Simulation summary

At the HSE06 (partly with r2SCAN force constants) + T-matrix and Boltzmann transport level, B replacing As (B_{As}) in AlAs ([defect] = 1×10²⁰ cm⁻³, q = -2, ignoring scattering from mobile carriers) (remark: the same calculation in r2SCAN missed its lab check on dopants that give free carriers; the defect's scattering is probably a little low) shows a lattice contribution to the thermal conductivity at 200 K of 72.4 W m⁻¹ K⁻¹, a lattice contribution to the thermal conductivity at 400 K of 40.2 W m⁻¹ K⁻¹ and a lattice contribution to the thermal conductivity at 600 K of 27.9 W m⁻¹ K⁻¹. At the LC-ωPBE-D3(BJ)/SMD//B3LYP-D4 level, the aqueous Si–Ge cleavage reaction between HF₂⁻ and Si(OSiH₃)(GeH₃)₂-GeH₃ (a molecular model of SiGe with a native oxide overlayer) (3 added explicit waters, c(etchant) = 1 mol/L, along the associative path) (remark: this method missed its lab check; the change with temperature is unreliable; rough, as its top isn't a saddle; ωB97M-V's barriers for Ge and SiGe are far above those from measured etch rates) shows a log10(k_Eyring/s⁻¹) per bond at 80 °C with 1 mol/L etchant of -1.4. According to DFT-r2SCAN, NiSi (No. 62) (structure type MnP, b < a < c, shear plane (101), shear direction [010], all other σij = 0) (remark: not well converged with the k-mesh, so an early peak may not be real) has a true (Cauchy) shear stress when sheared by 1.4% of 1.82 GPa, a true (Cauchy) shear stress when sheared by 3.5% of 4.53 GPa, a true (Cauchy) shear stress when sheared by 7% of 8.77 GPa, a true (Cauchy) shear stress when sheared by 8.8% of 10.6 GPa, a true (Cauchy) shear stress when sheared by 10.5% of 12.2 GPa and a true (Cauchy) shear stress when sheared by 11.4% of 12.7 GPa. According to transition-state theory on optB88-vdW//r2SCAN+rVV10, the reaction O-H* + Hf(NMe2)4 → O-Hf(NMe2)3* + HNMe2 (Hf(NMe2)4 = tetrakis(dimethylamido)hafnium) at a full inhibitor layer of aniline (bound by aniline + OH* → C6H6N* + H2O; 4.2 per nm²), less one molecule per cell, on Cu₂O(100) with 5.6 bridging OH/nm² (model of native copper oxide) (1.43 nm² supercell, gas pressure 10 Pa) (remark: not checked against measurements; with estimated vibrations) has an activation energy for reaction out of the adsorbed state from the Arrhenius equation at 250 °C of 1.54 eV, a log10 k_fwd (k_fwd in s⁻¹, adsorbed reactant) at 250 °C of -6.1, a common logarithm of the rate coefficient for the reverse process (per second) at 250 °C of 9.8 and a log10 of the reactive sticking coefficient at 250 °C of -15.0. According to ωB97X-D3(BJ), gaseous AlHF⁺ (singlet, cation of: fluorohydridoaluminium) has an Al partial atomic charge (Hirshfeld) of 1.21 e, a H partial atomic charge (Hirshfeld) of 0.00 e and a F partial atomic charge (Hirshfeld) of -0.21 e. According to RPBE, a Si dangling bond (backed by two Si and one O) near the interface of HfO2 on Si(001) (0.6 Å into the Si from interface 2, the lower (001) face of Si against HfO2, total charge 0, reaction: Si-H → bare Si + H in a nearby bond) (remark: one path at one site in one model; the same calculation in HSE06 missed its lab check) has an Ea (forward) of 2.43 eV, an activation energy for the reverse reaction, Ea,r of 0.41 eV and a ΔE_rxn of 2.02 eV. At the DFT-r2SCAN level, an O atom (bonded to 2 In and 2 Zn; 2.74 Å from the defect) at an O vacancy (charge +2; the missing O was bonded to 3 In and 1 Zn; nearest metals In at 2.1 Å, In at 2.2 Å, Zn at 2.4 Å, In at 2.8 Å and Zn at 3.5 Å) in amorphous In-Ga-Zn-O (In:Ga:Zn = 1:1:2) (remark: such values missed their lab check; a learned potential made the glass; includes a lasting rearrangement of the glass) shows a ¹⁷O quadrupolar coupling constant C_Q of -1.54 MHz and an asymmetry parameter of the nuclear quadrupole interaction of 0.35. According to harmonic transition-state theory on rev-vdW-DF2, *WCl₂ → *WCl + *Cl over W(110) (remark: this method missed its lab check on barriers) has a 200 °C forward rate constant, log10(k/s⁻¹) of 5.3, a 300 °C forward rate constant, log10(k/s⁻¹) of 6.7, a 400 °C forward rate constant, log10(k/s⁻¹) of 7.7 and a common logarithm of the rate constant of the back reaction in s⁻¹ per site, at 300 °C and unit coverages of 6.9. According to HISS + one-dimensional multiphonon theory with HSE06 coupling, Se replacing N (Se_{N}) in β-Si₃N₄ (No. 176) (N sublattice position coordinated by 3 Si atoms, mean separation 1.73 Å, total spin magnetization 1 μB (charge state 0), 0 μB (charge state -1)) (remark: one charge is never the lowest (negative U); such values missed their lab check badly, and real capture can be far faster) has an electron capture cross section by direct multiphonon emission at 300 K for the defect in charge state 0 of 1.3e-16 cm². According to rev-vdW-DF2//r2SCAN+rVV10, bis(2,4-dimethylpentadienyl)ruthenium adsorbed on a full inhibitor layer of butanethiol (bound by BuSH → C4H9S* + ½ H2; 5.7 per nm²), less one molecule per cell, on clean (0001) surface of ruthenium (surface cell area 1.57 nm²) (remark: not checked against measurements) has a molecular ΔE_ads (negative for binding) of -0.58 eV. According to rev-vdW-DF2, the reaction MoF6* + B* → MoF5* + BF* on Mo(111) (remark: this method puts whole depositions too far uphill) has a reaction energy with each species adsorbed separately of -2.24 eV. According to ωB97M-V//ωB97X-D3(BJ), the gas-phase dissociative electron attachment e⁻ + SiEtF3 → SiEtF2 + F⁻ (remark: not checked against measurements) has a thermodynamic threshold (T = 0 K) of 3.72 eV. According to one-shot HSE06 on r2SCAN+rVV10 orbitals and geometries, a substrate-free Hf₀.₅Zr₀.₅O₂ film with a thickness of 6 cation layers, cut parallel to the (001) plane of the polar Pca21 crystal (polar axis c, Hf and Zr in alternate planes, 1×2 cell, with 2 × (OH⁻ added on the positive face and H⁺ added on the negative face), doped with 2 Y for Hf and 1 O vacancy per 53 Å² cell, dopants in the middle layers) (remark: not checked against measurements; the doped film is only metastable; includes a lasting rearrangement of the host) has a solution energy relative to bixbyite Y₂O₃ and monoclinic HfO₂ of -0.034 eV per Y. According to DFT-HSE06, defect complex V_O + 2 H near the heterointerface of an amorphous Al₂O₃ film on amorphous InGaZn₄O₇ (0.7 Å into the a-Al₂O₃ from interface 1) (remark: one site in one model; includes a wider rearrangement of the stack; a lower structure may be missing; the passivant doesn't stay bonded at the defect; not checked against measurements) has a DFT reaction energy of passivation against H₂ molecules, EF at mid-gap in amorphous InGaZn₄O₇ (negative values exothermic) of -3.32 eV. According to transition-state theory on rev-vdW-DF2//r2SCAN+rVV10, bis(ethylbenzene)molybdenum adsorbed on a full inhibitor layer of acetic acid (bound by AcOH → C2H3O2* + ½ H2; 5.6 per nm²), less one molecule per cell, on bare TiN(100) (1.78 nm² cell) (remark: not checked against measurements; with estimated vibrations) has an Arrhenius activation energy for molecular desorption (250 °C) of 0.73 eV, a log10 of the molecular desorption rate constant in s⁻¹ at 150 °C of 9.7, a log10 of the molecular desorption rate constant in s⁻¹ at 250 °C of 11.4 and a log10 of the molecular desorption rate constant in s⁻¹ at 350 °C of 12.5. At the ωB97M-V//ωB97X-D3(BJ) level, the dissociation of gaseous SF₂Cl⁺ into SF₂ and Cl⁺ (remark: not checked against measurements) shows a fragmentation energy at 0 K of 6.00 eV.